{"compound": "amorphous oxide of In and Ga in the atomic ratio 3:1", "system": "O atom (bonded to 3 In and 1 Ga; 3.03 Å from the defect) at an O vacancy (charge +2; the missing O was bonded to 2 In and 1 Ga; nearest metals Ga at 2.1 Å, In at 2.5 Å, In at 2.7 Å, In at 3.1 Å and In at 3.2 Å)", "method": "LAK on r2SCAN geometries", "remark": "such values missed their lab check; a learned potential made the glass", "nuclear quadrupole coupling constant C_Q of ¹⁷O [MHz]": 1.94}
{"compound": "amorphous oxide of Ga and Zn in the atomic ratio 1:1", "system": "O atom (bonded to 2 Ga and 1 Zn; 2.96 Å from the defect) at interstitial H (charge +1; as a hydroxyl; nearest metals Ga at 2.4 Å, Zn at 2.6 Å, Ga at 3.2 Å, Zn at 3.4 Å and Zn at 3.6 Å)", "method": "LAK on r2SCAN geometries", "remark": "such values missed their lab check; a learned potential made the glass; includes a lasting rearrangement of the glass", "nuclear quadrupole coupling constant C_Q of ¹⁷O [MHz]": 4.71}
{"compound": "amorphous mixed oxide of indium, gallium and zinc in the atomic proportions 1:1:4", "system": "O atom (bonded to 2 In and 2 Zn; 2.92 Å from the defect) at interstitial H (charge -1; as H on metal; nearest metals Zn at 1.6 Å, Zn at 1.7 Å, Ga at 3.0 Å, Ga at 3.1 Å and Zn at 3.6 Å)", "method": "r2SCAN meta-GGA", "remark": "such values missed their lab check; a learned potential made the glass; usually not the lowest form at this charge", "nuclear quadrupole coupling constant C_Q of ¹⁷O [MHz]": -1.92, "electric field gradient asymmetry parameter": 0.39}
{"compound": "amorphous mixed oxide of indium, gallium and zinc in the atomic proportions 2:3:1", "system": "O atom (bonded to 2 In and 2 Zn; 3.25 Å from the defect) at an O vacancy (charge 0; the missing O was bonded to 2 Ga and 1 Zn; nearest metals Ga at 1.6 Å, Ga at 1.7 Å, Zn at 2.7 Å, Ga at 3.4 Å and Zn at 3.5 Å)", "method": "LAK on r2SCAN geometries", "remark": "such values missed their lab check; a learned potential made the glass", "nuclear quadrupole coupling constant C_Q of ¹⁷O [MHz]": -2.35}
{"compound": "amorphous oxide of In and Ga in the atomic ratio 1:1", "system": "O atom (bonded to 3 In and 1 Ga at 1.92 to 2.49 Å), defect-free, melt-quenched sample 6", "method": "r2SCAN meta-GGA", "remark": "such values missed their lab check; a learned potential made the glass; the sign means little, as η is near 1", "nuclear quadrupole coupling constant C_Q of ¹⁷O [MHz]": 2.58, "electric field gradient asymmetry parameter": 0.94}
{"compound": "amorphous oxide of Ga and Zn in the atomic ratio 5:1", "system": "O atom (of a hydroxyl; neighbours Ga at 1.99 Å (which has 5 O), Zn at 2.09 Å (5 O); H at 0.974 Å; 0.97 Å from the defect) at interstitial H (charge -1; as a hydroxyl; nearest metals Ga at 2.5 Å, Ga at 2.5 Å, Ga at 2.5 Å, Zn at 2.6 Å and Ga at 3.2 Å)", "method": "HSE06 on r2SCAN geometries", "remark": "such values missed their lab check; a learned potential made the glass; metals trap two of the electrons", "nuclear quadrupole coupling constant C_Q of ¹⁷O [MHz]": -5.93, "electric field gradient asymmetry parameter": 0.73}
{"compound": "amorphous Ga-Zn oxide (Ga:Zn = 1:2)", "system": "O atom (bonded to 4 Zn; 3.93 Å from the defect) at an O vacancy (charge 0; the missing O was bonded to 4 Zn; nearest metals Zn at 1.7 Å, Zn at 1.8 Å, Zn at 2.0 Å, Zn at 3.1 Å and Zn at 3.3 Å)", "method": "HSE06 on r2SCAN geometries", "remark": "such values missed their lab check; a learned potential made the glass", "nuclear quadrupole coupling constant C_Q of ¹⁷O [MHz]": 5.80}
{"compound": "amorphous oxide of In and Ga in the atomic ratio 1:5", "system": "O atom (bonded to 1 In and 2 Ga; 3.20 Å from the defect) at an O vacancy holding one H (charge +1; as H on metal; the missing O was bonded to 1 In and 2 Ga; nearest metals Ga at 1.6 Å, Ga at 2.0 Å, In at 2.5 Å, Ga at 3.3 Å and Ga at 3.6 Å)", "method": "HSE06 on r2SCAN geometries", "remark": "such values missed their lab check; a learned potential made the glass", "nuclear quadrupole coupling constant C_Q of ¹⁷O [MHz]": 4.39}
{"compound": "amorphous mixed oxide of indium, gallium and zinc in the atomic proportions 4:1:1", "system": "O atom (bonded to 3 In; 3.34 Å from the defect) at interstitial H (charge -1; as H on metal; nearest metals Zn at 1.7 Å, In at 1.9 Å, In at 3.1 Å, Zn at 3.2 Å and In at 3.2 Å)", "method": "LAK on r2SCAN geometries", "remark": "such values missed their lab check; a learned potential made the glass; usually not the lowest form at this charge", "nuclear quadrupole coupling constant C_Q of ¹⁷O [MHz]": 3.09}
{"compound": "amorphous oxide of In and Zn in the atomic ratio 1:2", "system": "O atom (bonded to 1 In and 3 Zn at 2.05 to 2.16 Å), defect-free, melt-quenched sample 6", "method": "HSE06 on r2SCAN geometries", "remark": "such values missed their lab check; a learned potential made the glass", "nuclear quadrupole coupling constant C_Q of ¹⁷O [MHz]": 6.00}
{"compound": "amorphous mixed oxide of indium, gallium and zinc in the atomic proportions 5:1:6", "system": "O atom (bonded to 2 In and 1 Ga; 3.17 Å from the defect) at interstitial H (charge -1; as H on metal; nearest metals Zn at 1.6 Å, Zn at 1.7 Å, In at 3.1 Å, In at 3.4 Å and Zn at 3.4 Å)", "method": "LAK on r2SCAN geometries", "remark": "such values missed their lab check; a learned potential made the glass; usually not the lowest form at this charge; includes a lasting rearrangement of the glass", "nuclear quadrupole coupling constant C_Q of ¹⁷O [MHz]": 5.14}
{"compound": "amorphous oxide of Ga and Zn in the atomic ratio 2:1", "system": "O atom (bonded to 2 Ga and 2 Zn; 3.98 Å from the defect) at an O vacancy (charge +2; the missing O was bonded to 2 Ga and 1 Zn; nearest metals Ga at 2.1 Å, Zn at 2.1 Å, Ga at 2.5 Å, Zn at 2.8 Å and Ga at 3.1 Å)", "method": "HSE06 on r2SCAN geometries", "remark": "such values missed their lab check; a learned potential made the glass; includes a lasting rearrangement of the glass", "nuclear quadrupole coupling constant C_Q of ¹⁷O [MHz]": 2.28}